Calculated properties

[r2SCAN+rVV10 and r2SCAN] Ba2SnTe2S2 (space group P21/m, monoclinic): mean longitudinal optical phonon energy = 17 meV
[r2SCAN+SOC] Li2SnSe3 (space group Cc, monoclinic): Seebeck coefficient along the most conductive principal axis at 900 K without doping = -463 uV/K, thermopower S at 900 K (undoped, direction of second-highest electrical conductivity) = -482 uV/K, 900 K undoped thermopower along the axis of third-highest σ = -399 uV/K
[r2SCAN+SOC] Cu2ZnO4 (space group I41/amd, tetragonal), holes (remark: The undoped crystal's own electrons and holes change the coefficient by 10 μV/K or more up to 10¹⁹ per cm³ at 600 K and up to 10²⁰ at 900 K, and the second set's often at heavier doping and lower temperature too. Those values, of which some even have their sign reversed, hang on the gap, and on giving electrons and holes the same relaxation time. r2SCAN usually makes a gap too narrow. HSE06 gives these bands a gap of 2.26 eV): Seebeck coefficient at 600 K and a carrier concentration of 1e+18 cm⁻³ = -96 uV/K, Seebeck coefficient at 600 K and a carrier concentration of 1e+19 cm⁻³ = 494 uV/K, Seebeck coefficient at 600 K and a carrier concentration of 1e+20 cm⁻³ = 463 uV/K, Seebeck coefficient at 600 K and a carrier concentration of 1e+21 cm⁻³ = 267 uV/K
[DFT-r2SCAN] La2Pd2In (space group P4/mbm): plasma energy ħω_p along a = 3.4 eV, plasma frequency ωp along c = 3.7 eV